When In substituting for Y in Y2C3N6 (space group R-3c) (1 in 8) is calculated with r²SCAN, the unit cell dimension a is 6.409 angstrom, the unit cell dimension c is 29.64 angstrom, the mean distance between the dopant and its 6 nearest neighbours is 2.267 angstrom and the lattice volume change on a per-atom basis is -1.678 %.
We ran PBEsol on SnAu<sub>8</sub>Ca<sub>2</sub> (space group P-1) and found that its unit cell dimension a is 4.968 angstrom, its b is 5.662 angstrom and its unit cell dimension c is 8.420 angstrom.
When Sn<sub>4</sub>CaSe<sub>6</sub> (space group Cmm2) is calculated with PBEsol, the unit cell dimension a is 5.810 angstrom, the b is 17.55 angstrom, the unit cell dimension c is 5.775 angstrom, the ρ is 5.575 g/cm3, the average nearest-neighbor distance is 2.811 angstrom and the minimum nearest-neighbour distance is 2.702 angstrom.
We ran r²SCAN on Ag at the Pd position (4-fold site) in BiPd<sub>7</sub>As<sub>2</sub> (space group Fmmm) (1 in 21) and found that its unit cell dimension a is 5.862 angstrom, its b is 5.878 angstrom, its unit cell dimension c is 19.92 angstrom, its mean distance between the dopant and its 4 nearest neighbours is 2.661 angstrom and its lattice volume change on a per-atom basis is 0.866 %.
We ran r²SCAN on Co<sub>5</sub>Ti<sub>3</sub> (space group Pbam) and found that its unit cell dimension a is 4.972 angstrom, its b is 9.740 angstrom and its unit cell dimension c is 4.112 angstrom.
We ran r²SCAN on Al at the Sb position in BiZr<sub>6</sub>Sb (space group Pm-3) (1 in 8) and found that its unit cell dimension a is 5.648 angstrom, its mean distance between the dopant and its 12 nearest neighbours is 3.128 angstrom and its lattice volume change on a per-atom basis is -0.191 %.
When LuBiO4 (space group C2/c) is calculated with HSE06, the unit cell dimension a is 7.214 angstrom, the b is 11.02 angstrom and the unit cell dimension c is 5.193 angstrom.
When Heusler GaMnCo<sub>2</sub> is calculated with r²SCAN, the unit cell dimension a is 5.678 angstrom. Experimentally, it has a = 5.77 Å (L21, 298 K).
We ran r²SCAN on La<sub>4</sub>NP<sub>2</sub>Bi (space group Cmcm) and found that its unit cell dimension a is 4.299 angstrom, its b is 14.68 angstrom and its unit cell dimension c is 14.79 angstrom.
We ran HSE06 on Sr<sub>2</sub>ZnNBi (space group P2<sub>1</sub>/m) and found that its unit cell dimension a is 7.216 angstrom, its b is 4.249 angstrom, its unit cell dimension c is 8.943 angstrom, its ρ is 5.927 g/cm3, its average nearest-neighbor distance is 2.336 angstrom and its conventional-cell β is 108.7 degrees.
We ran r²SCAN on Rh at the Al position in AlTi<sub>2</sub>N (space group P6<sub>3</sub>/mmc) (12.5% Rh) and found that its unit cell dimension a is 2.972 angstrom, its unit cell dimension c is 13.60 angstrom, its mean distance between the dopant and its 12 nearest neighbours is 2.890 angstrom and its lattice volume change on a per-atom basis is -0.454 %.
When Ga at the Rh position in RhSrPF (space group P4/nmm) (1 in 8) is calculated with r²SCAN, the unit cell dimension a is 4.070 angstrom, the unit cell dimension c is 8.533 angstrom, the mean distance between the dopant and its 4 nearest neighbours is 2.400 angstrom and the lattice volume change on a per-atom basis is 0.732 %.